According to r2SCAN+rVV10, Ag2Al2Te3S in No. 5 has a shear modulus μ of 17 GPa and an E-modulus of 46 GPa.

According to r2SCAN+U, CuFeO3 in R-3 has a bulk modulus of 207 GPa.

According to PBEsol+DMFT at 600 K with a fixed double counting, paramagnetic, TmCoGa3 in No. 62 (remark: 4f levels left out; 4f moments left out) has a paramagnetic DMFT band gap of 0.0 eV, a m*/m_band (DMFT) of 1.20, a DMFT Sommerfeld coefficient per mole of formula units of 5.9 mJ/(mol K²), a maximum root-mean-square z component of the instantaneous local moment in DMFT of 1.38 Bohr magnetons and a largest long-lived local moment along one axis in paramagnetic DMFT of 0.10 Bohr magnetons.

According to r2SCAN+U, CdNi2O4 in I41/amd has a mean atomic volume of 11.0 Å^3/atom.

At the r2SCAN meta-GGA level, Mg2CoH5 in P4/nmm shows a mean atomic volume of 7.9 Å^3/atom.

According to r2SCAN meta-GGA, Ti3Al5 in No. 47 has a bulk modulus of 118 GPa.

According to r2SCAN meta-GGA, Pb4Zr3TiO12 in No. 6 has a ΔEf of -2.67 eV per atom.

At the r2SCAN meta-GGA level, TiRe3 in No. 194 shows a calculated density of 16.74 g cm⁻³, an energy relative to competing phases of 380 meV atom⁻¹, an atomization energy per atom of 6.78 eV per atom and a DOS at EF of 0.90 per eV per atom.

At the r2SCAN meta-GGA level, Mo2Si in No. 140 shows a calculated density of 8.44 g cm⁻³, an energy relative to competing phases of 61 meV atom⁻¹, an atomization energy per atom of 5.62 eV per atom and a DOS at EF of 0.72 per eV per atom.

At the r2SCAN+U level, SnV6O12 in No. 87 shows a calculated density of 4.76 g cm⁻³ and an energy relative to competing phases of 90 meV atom⁻¹.

At the diffusion Monte Carlo on cohesion (with LDA's fixed nodes) level, olivine-type Ca2SiS4 shows a cohesive energy E_coh from diffusion quantum Monte Carlo of 4.74 eV per atom.

At the derived from the RPA on formation and cohesion (on r2SCAN's orbitals) level, pseudobrookite-type MgTi2O5 shows a RPA formation energy per O atom of -5.11 eV.

According to r2SCAN meta-GGA, NaLi2Bi in No. 225 has a mean atomic volume of 21.0 Å^3/atom.

According to r2SCAN meta-GGA, Ti2SnC MAX phase(10-12) surface has a workfunction of 3.39 eV.

According to HSE06 hybrid DFT, Li3Ni4SbO8 in No. 139 has a calculated density of 5.73 g cm⁻³ and an energy relative to competing phases of 57 meV atom⁻¹.

At the PBEsol+DMFT at 600 K level, RuTaO4 in No. 65 (double counting: following, bands: pbesol, kelvin: 600) shows a magnetic-ion share of the DMFT DOS at the gap edge where that share is smaller (0 if gapless or if a wide band sets the gap) of 0.00 %.